First-principles data

We ran PBEsol on the (110) surface of pyrite PdN2 [Pa-3] (3.4 Å film) (remark: doubtful: a label or description may not fit the structure that was computed) and found that its specific surface energy is 0.1 J m-2.
We ran MS0 on the HfRhSi (100) surface [Pnma] (12.9 Å thick film) (remark: doubtful: it includes the strain energy of another functional's geometry) and found that its specific surface energy is 2.7 J m-2.
When the CrB-type YGe (110) surface [Cmcm] (15.8 Å thick film) is calculated with PBEsol, the specific surface energy is 1.7 J m-2.
We ran MACE-MPA-0 (machine-learned potential) on the (100) surface of Pb3Sn2SSe4 [I4/mmm] (6.4 Å film) and found that its specific surface energy is 0.4 J m-2.
We ran LDA on the Ta<sub>8</sub>Sn (110) surface [I4/mmm] (20.8 Å thick film) (remark: doubtful: it includes the strain energy of another functional's geometry) and found that its specific surface energy is 3.3 J m-2.
When the (11-20) surface of CaLaPd2As2 [P-3m1] (4.3 Å film) is calculated with HSE06 (remark: doubtful: it includes the strain energy of another functional's geometry), the specific surface energy is 1.1 J m-2.
When the Ca<sub>3</sub>La<sub>2</sub> (11-20) surface [R-3m] (3.7 Å thick film) is calculated with PBEsol, the specific surface energy is 0.7 J m-2.
We ran PET-MAD-S 1.6 (machine-learned potential) on the V<sub>3</sub>SiC (110) surface [Cmcm] (8.6 Å thick film) and found that its specific surface energy is 3.1 J m-2.
We ran r2SCAN on the YWO<sub>4</sub> (010) surface [Cmmm] (10.3 Å thick film) and found that its specific surface energy is 0.7 J m-2.
We ran PBEsol on the (001) surface of Ba2IrO4 [I4/mmm] (19.8 Å film) and found that its specific surface energy is 0.4 J m-2.
We ran HSE06 on the (110) surface of NaAgC2 [P4/mmm] (15.8 Å film) and found that its specific surface energy is 0.2 J m-2.
We ran HSE06 on the Ni<sub>3</sub>Au<sub>2</sub>CuSn<sub>6</sub> (11-20) surface [P-31m] (7.0 Å thick film) (remark: doubtful: it includes the strain energy of another functional's geometry) and found that its specific surface energy is 1.0 J m-2.
We ran PET-MAD-S 1.6 (machine-learned potential) on the TaMo<sub>10</sub> (110) surface [C2/m] (4.1 Å thick film) and found that its specific surface energy is 3.1 J m-2.
We ran PET-OMAD-S (machine-learned potential) on the (001) surface of Ti4NbCN4 [I4/mmm] (10.6 Å film) and found that its specific surface energy is 1.5 J m-2.
When the AlP (001) surface [P4<sub>2</sub>/mnm] (7.8 Å thick film) is calculated with r2SCAN, the specific surface energy is 0.9 J m-2.
When the BiGaO<sub>3</sub> (11-20) surface [R-3] (7.8 Å thick film) is calculated with HISS (remark: doubtful: it includes the strain energy of another functional's geometry), the specific surface energy is 0.7 J m-2.
We ran r2SCAN on the rhombohedral Ni<sub>3</sub>Se<sub>2</sub> (0001) surface [R32] (9.5 Å thick film) and found that its specific surface energy is 1.3 J m-2.
We ran r2SCAN on the MoNi<sub>4</sub> (100) surface [I4/m] (5.7 Å thick film) and found that its specific surface energy is 3.1 J m-2.
We ran PBEsol on the (110) surface of CrB-type HfAl [Cmcm] (12.3 Å film) and found that its specific surface energy is 2.3 J m-2.
When the Cd<sub>4</sub>ZnS<sub>3</sub>Se<sub>2</sub> (010) surface [Cm] (4.1 Å thick film) is calculated with HSE06, the specific surface energy is 0.3 J m-2.
When the ordered Ge<sub>0.5</sub>Si<sub>0.5</sub>O<sub>2</sub> (001) surface [P-42<sub>1</sub>m] (5.6 Å thick film) is calculated with PBEsol, the specific surface energy is 1.2 J m-2.
When the InAl<sub>3</sub>P<sub>2</sub>As<sub>2</sub> (11-20) surface [R3m] (8.0 Å thick film) is calculated with rev-vdW-DF2 (remark: doubtful: it includes the strain energy of another functional's geometry), the specific surface energy is 0.9 J m-2.
When the (010) surface of WSb2S [C2/m] (4.8 Å film) is calculated with PBEsol, the specific surface energy is 1.0 J m-2.
When the Rb<sub>5</sub>AgAs<sub>2</sub> (11-20) surface [R-3m] (8.9 Å thick film) is calculated with MS1 (remark: doubtful: it includes the strain energy of another functional's geometry), the specific surface energy is 0.3 J m-2.
When the V<sub>4</sub>W<sub>3</sub>Cr (110) surface [P4/mmm] (4.3 Å thick film) is calculated with WC (remark: doubtful: it includes the strain energy of another functional's geometry), the specific surface energy is 3.3 J m-2.
We ran PBEsol on the (001) surface of Fe5Al6 [Immm] (17.7 Å film) and found that its specific surface energy is 2.1 J m-2.
We ran PBEsol on the (010) surface of Pt3S2Se2Te2 [C2/m] (7.7 Å film) and found that its specific surface energy is 0.9 J m-2.
We ran HSE12+SOC on the Li<sub>2</sub>NbO<sub>3</sub> (010) surface [C2/m] (4.4 Å thick film) (remark: doubtful: it includes the strain energy of another functional's geometry) and found that its specific surface energy is 1.9 J m-2.
We ran HSE06 on the (100) surface of CdHg2S3 [Cmc21] (12.4 Å film) and found that its specific surface energy is 0.2 J m-2.
When the (11-20) surface of CdHgZn3Te5 [R3m] (8.8 Å film) is calculated with HISS (remark: doubtful: it includes the strain energy of another functional's geometry), the specific surface energy is 0.2 J m-2.
We ran PET-MAD-S 1.6 (machine-learned potential) on the (100) surface of Ca3Zn [Pnma] (11.8 Å film) and found that its specific surface energy is 0.7 J m-2.
When the ordered TaW<sub>4.5</sub>Mo<sub>0.5</sub> (10-10) surface [P-3m1] (3.9 Å thick film) is calculated with HSE06 (remark: doubtful: it includes the strain energy of another functional's geometry), the specific surface energy is 3.7 J m-2.